DFT results

crystal  space group  case  functional  remark  result
NiO  R-3m  -  PBEsol+DMFT  -  maximum long-time d-shell magnetic moment in the paramagnetic phase 1.878 μB; largest instantaneous d-shell magnetic moment 1.908 μB
ilmenite NiTiO3(11-20) surface  R-3  10.0 Å thick film  PBEsol+DMFT  not the ground state  maximum long-time d-shell magnetic moment in the paramagnetic phase 1.873 μB; largest instantaneous d-shell magnetic moment 1.912 μB
CaCr2O6  C2/m  point defect Sc_Ca, substituted fraction x = 1/4  PBEsol+DMFT  -  maximum long-time d-shell magnetic moment in the paramagnetic phase 1.546 μB; largest instantaneous d-shell magnetic moment 2.119 μB
Ni2AgAl3  P4/mmm  -  PBEsol+DMFT  -  maximum long-time d-shell magnetic moment in the paramagnetic phase 0.025 μB; largest instantaneous d-shell magnetic moment 0.924 μB; m*/m_band 1.100
Co2CuAl4  I4/mmm  -  PBEsol+DMFT  -  maximum long-time d-shell magnetic moment in the paramagnetic phase 0.275 μB; largest instantaneous d-shell magnetic moment 1.370 μB; m*/m_band 1.403
FeCo3B2  Fmm2  -  PBEsol+DMFT  -  maximum long-time d-shell magnetic moment in the paramagnetic phase 1.463 μB; largest instantaneous d-shell magnetic moment 2.160 μB; m*/m_band 2.243
SmCo2Ge2  I4/mmm  (101) surface, 11.0 Å film  PBEsol+DMFT  -  maximum long-time d-shell magnetic moment in the paramagnetic phase 0.361 μB; largest instantaneous d-shell magnetic moment 1.432 μB; m*/m_band 1.367
dreyerite (BiVO4)  -  point defect Ni_Bi, substituted fraction x = 1/8  PBEsol+DMFT  -  maximum long-time d-shell magnetic moment in the paramagnetic phase 1.750 μB; largest instantaneous d-shell magnetic moment 1.823 μB